Computed values

- hydroxylated anatase TiO2(001), with 4.7 terminal OH per nm², O atom (in C4H13N2OTi; bonded to H and Ti; donating an H bond to O) of the adsorbed product of the step O-Ti(NMe2)3* + OH → O-Ti(NMe2)2(OH)* + NMe2 (earlier: Ti(NMe2)4 binds at O-H and loses NMe2 as HNMe2), coverage 0.78 per nm²: r2SCAN ΔSCF on r2SCAN+rVV10 geometries (remark: its lab check passed, but had no case like this; the real surface's full reconstruction is left out; the product may have lower forms) O 1s core ionization energy (relative to the vacuum level of the surface with no adsorbate, calibrated using one experimental peak) 536.19 eV, O 1s chemical shift referenced to the substrate's own O 1s line 0.54 eV, initial-state contribution to the O 1s core-level shift relative to the substrate peak -0.85 eV, final-state relaxation term in BE(O 1s) − BE(substrate O 1s) 1.39 eV
- bare cubic TaN(100), distorted, O atom (bonded to H and C, and to Ta of the surface) of intact adsorbed CF3COOH, coverage 0.65 per nm²: RPBE ΔSCF on r2SCAN+rVV10 geometries (remark: its lab check passed, but had no case like this; the thin slab distorts; the surface is metastable, as it has a lower form; the slab is probably too thin, so it may be 0.4 eV off) O 1s binding energy (referenced to the Fermi level, calibrated to one measured line) 533.21 eV
- amorphous Al2O3 with 7.2 OH per nm², O atom (bonded to H and P; accepting an H bond from O, donating an H bond to O) of intact adsorbed BuPO3H2, coverage 0.45 per nm²: PBEsol ΔSCF on r2SCAN+rVV10 geometries (remark: its lab check passed, but had no case like this; one small patch, and a learned potential made the glass; the surface is metastable, as it has a lower form) O 1s core ionization energy (relative to the vacuum level of the surface with no adsorbate, calibrated using one experimental peak) 538.34 eV, O 1s chemical shift referenced to the substrate's own O 1s line 2.30 eV
- Ir(111) with a quarter monolayer of O adsorbed at fcc hollows in a (2×2) pattern, O atom (bonded to N) of intact adsorbed Co(CO)3(NO), surface coverage 0.98 nm⁻²: PBEsol ΔSCF on r2SCAN+rVV10 geometries (remark: its lab check passed, but had no case like this; partly dissociated, with a bond stretched by over 18%; at best metastable, as a reacted form is lower) O 1s binding energy (referenced to the Fermi level, calibrated to one measured line) 531.23 eV
- hydroxyl-covered monoclinic HfO2(-111) with OH densities of 2.3 nm⁻² (terminal) and 2.3 nm⁻² (bridging), O atom (bonded to C, and to Hf of the surface) of intact adsorbed RuCpEt(CO)2, surface coverage 0.76 nm⁻²: r2SCAN ΔSCF on r2SCAN+rVV10 geometries (remark: its lab check passed, but had no case like this) O 1s core ionization energy (relative to the vacuum level of the surface with no adsorbate, calibrated using one experimental peak) 538.72 eV, O 1s chemical shift referenced to the substrate's own O 1s line 3.51 eV, initial-state contribution to the O 1s core-level shift relative to the substrate peak 2.88 eV, final-state relaxation term in BE(O 1s) − BE(substrate O 1s) 0.63 eV
- α-quartz SiO2(0001) with a geminal silanol density of 9.7 nm⁻², surface O atom (bonded to H and Si, and to In of the adsorbate; donating an H bond to O; 0.2 Å below the adsorbate-free surface's top heavy atom) beside the adsorbed product of the step O-H* + InMe3 → O-InMe2* + CH4, surface coverage 0.70 nm⁻²: PBEsol ΔSCF on r2SCAN+rVV10 geometries (remark: its lab check passed, but had no case like this; the product may have lower forms) O 1s core ionization energy (relative to the vacuum level of the surface with no adsorbate, calibrated using one experimental peak) 538.55 eV, O 1s chemical shift referenced to the substrate's own O 1s line 0.57 eV
- hydroxyl-terminated bixbyite In2O3(111) with 3.4 bridging OH groups per square nanometer, O atom (in C5HF6O2; bonded to C, and to In of the surface; accepting an H bond from O; one of 2 alike) of reacted hexafluoroacetylacetone (enol) (split into C5HF6O2 (on In) and H (on O)), surface coverage 0.56 nm⁻²: PBEsol ΔSCF on r2SCAN+rVV10 geometries (remark: its lab check passed, but had no case like this; other products may be lower) O 1s core ionization energy (relative to the vacuum level of the surface with no adsorbate, calibrated using one experimental peak) 536.36 eV, O 1s chemical shift referenced to the substrate's own O 1s line 2.30 eV
- p(2×2) asymmetric-dimer phase of clean Si0.5Ge0.5(100), O atom (bonded to Mo) of intact adsorbed MoO2Cl2, surface coverage 0.82 nm⁻²: PBEsol ΔSCF on r2SCAN+rVV10 geometries (remark: its lab check passed, but had no case like this; one random arrangement of the alloy; at best metastable, as a reacted form is lower; less sure, as electrons probably drifted into a level that the hole pulls down) O 1s core ionization energy (relative to the vacuum level of the surface with no adsorbate, calibrated using one experimental peak) 536.00 eV
- hydroxylated hexagonal La2O3(0001) with a surface OH concentration of 10.0 × 10¹⁴ cm⁻², surface O atom (bonded to H and La, and to Al of the adsorbate; donating an H bond to O; 0.4 Å above the adsorbate-free surface's top heavy atom) beside the adsorbed product of the step O-H* + O-AlEt2* → (O)2AlEt* + C2H6 (earlier: AlEt3 monomer binds at O-H and loses Et as C2H6), surface coverage 0.83 nm⁻²: PBEsol ΔSCF on r2SCAN+rVV10 geometries (remark: its lab check passed, but had no case like this; one of several forms of this termination; the surface is metastable, as it has a lower form; the product may have lower forms; a little less sure, as it converged slowly) O 1s core ionization energy (relative to the vacuum level of the surface with no adsorbate, calibrated using one experimental peak) 534.68 eV
- clean (100) surface of MgO, surface O atom (bonded to 4 Mg, and to Zr of the adsorbate; 0.4 Å above the adsorbate-free surface's top heavy atom) beside intact adsorbed Zr(NMe2)4, surface coverage 0.71 nm⁻²: PBEsol ΔSCF on r2SCAN+rVV10 geometries (remark: its lab check passed, but had no case like this) O 1s core ionization energy (relative to the vacuum level of the surface with no adsorbate, calibrated using one experimental peak) 534.12 eV, O 1s chemical shift referenced to the substrate's own O 1s line 0.08 eV
- Ge(100)-2×1 surface saturated with H–Ge–Ge–OH dimers, all oriented the same way within a row, surface O atom (bonded to H and Ge, and to Ga of the adsorbate; 0.1 Å below the adsorbate-free surface's top heavy atom) beside the adsorbed product of the step O-H* + GaMe3 → O-GaMe2* + CH4, surface coverage 0.78 nm⁻²: r2SCAN ΔSCF on r2SCAN+rVV10 geometries (remark: its lab check passed, but had no case like this; the product may have lower forms) O 1s core ionization energy (relative to the vacuum level of the surface with no adsorbate, calibrated using one experimental peak) 536.91 eV
- (10-10)-oriented GaN whose outermost Ga atoms each carry one OH and whose outermost N atoms each carry one H, surface O atom (bonded to H, and to Si of the adsorbate; accepting an H bond from N, donating an H bond to O; 0.9 Å above the adsorbate-free surface's top heavy atom) beside reacted SiMe3Cl (split into C3H10OSi (with OH from the slab, with no bond to the surface) and Cl (on Ga)), surface coverage 1.01 nm⁻²: HSE06 ΔSCF on r2SCAN+rVV10 geometries (remark: its lab check passed, but had no case like this; other products may be lower) O 1s core ionization energy (relative to the vacuum level of the surface with no adsorbate, calibrated using one experimental peak) 536.15 eV
- Pt(111) with a quarter monolayer of O adsorbed at fcc hollows in a (2×2) pattern, surface O atom (bonded to H and 2 Pt; 0.5 Å above the adsorbate-free surface's top heavy atom) beside the adsorbed product of the step RuCp2 → C10H9Ru* + H* (RuCp2 dissociates at a C-H bond of a ring), surface coverage 0.94 nm⁻²: r2SCAN ΔSCF on r2SCAN+rVV10 geometries (remark: its lab check passed, but had no case like this; the program warned about the relaxation's electronic state; the product may have lower forms) O 1s binding energy (referenced to the Fermi level, calibrated to one measured line) 530.11 eV
- Ru(0001) surface with a 1/4 ML p(2×2) oxygen adlayer in hcp hollow sites, O atom (in a molecule with no bond to the surface; bonded to C and Si) of intact adsorbed SiMe3(OMe), surface coverage 0.99 nm⁻²: RPBE ΔSCF on r2SCAN+rVV10 geometries (remark: its lab check passed, but had no case like this) O 1s binding energy (referenced to the Fermi level, calibrated to one measured line) 531.94 eV
- hydroxylated wz-ZnO(0001) (5.6 μ-OH nm⁻²), surface O atom (bonded to H and Zn, and to Hf of the adsorbate; donating an H bond to O; 0.5 Å above the adsorbate-free surface's top heavy atom; one of 2 alike) beside intact adsorbed HfCp(NMe2)3, surface coverage 0.92 nm⁻²: r2SCAN ΔSCF on r2SCAN+rVV10 geometries (remark: its lab check passed, but had no case like this; the slab has an unscreened polarization field; partly dissociated, with a bond stretched by over 18%; the slab's own field lowers the top's lines by roughly 0.2 eV against the substrate's; a bond of the surface opens) O 1s core ionization energy (relative to the vacuum level of the surface with no adsorbate, calibrated using one experimental peak) 533.76 eV, O 1s chemical shift referenced to the substrate's own O 1s line 0.48 eV, initial-state contribution to the O 1s core-level shift relative to the substrate peak -0.39 eV
- orthorhombic Hf0.5Zr0.5O2 sandwiched between two TiN(111) electrodes, added O atom (bonded to 6 Ti at 2.21 to 2.24 Å; 3.5 Å into the electrode from the electrode's outer plane that the polarization points towards) at O on N's site (3.5 Å into the electrode from the electrode's outer plane that the polarization points towards) in a stack: r2SCAN ΔSCF (remark: atoms' shifts narrowly missed their lab check; one small model of the interface; the stack's own moments are left out) O 1s BE (vs. EF, calibrated to one measured line) 531.30 eV